Formula	Symmetry	Case	Theory	Remark	Result
Cd2 S1 Te1	No. 31	(100) surface, d_slab = 8.7 Å	r2SCAN+D3(BJ)	-	ionization potential 5.87 eV
Al1 Ga1 I2 S2	No. 7	-	DFT-LDA	doubtful: it includes the strain energy of another functional's geometry	mixing energy relative to GaSI and AlSI in the Pmn21 structure 1.659 meV atom⁻¹
Hf2 O8 Ti1 W1	No. 71	(010) surface, d_slab = 10.0 Å	r²SCAN	doubtful	net magnetization 0.17 μB per atom
Al2 Mo1	No. 63	-	GGA-PBEsol	-	lowest optical phonon frequency at Γ (imaginary shown as negative) 159.4 cm-1
Ir1 La3 Pt2	No. 12	(100) surface, d_slab = 6.9 Å	HSE	doubtful	density of states N(E) averaged over approximately E_F ± 0.2 eV 0.401 states/eV per atom
NiCl2 (nickelous chloride)	No. 186	nickel-site antimony, substitution level 1/18	r²SCAN	-	cell spin magnetic moment 33 μ_B; largest on-site spin moment 1.593 μ_B
Pb1 Se5 Sn4	No. 12	(100) surface, d_slab = 18.3 Å	SG4	doubtful: the cells may differ in a second way, such as a distortion that only some of them made, so their differences needn't come from the stated change	workfunction 4.42 eV
Hf2Ti2Ni4Si3Ge	Cm	-	RPA@r2SCAN	-	heat of formation -0.71 eV atom⁻¹
Se4 Zr5	No. 87	(001) surface, d_slab = 5.4 Å	PET-MAD-S 1.6 (machine-learned potential)	-	surface energy per unit area 1.27 J m-2
orthorhombic bismuth manganese trioxide	-	(001) surface, d_slab = 5.4 Å	GGA-PBEsol	-	workfunction 3.73 eV
PdSe	P42/mmc	(101) surface, 9.5 Å film	HSE	doubtful: it includes the strain energy of another functional's geometry	surface energy per unit area 0.57 J m-2
Cu1 Ni1 S4	No. 15	two-dimensional (2D) nanosheet, 1L	r²SCAN	-	calculated band gap E_g 0.00 eV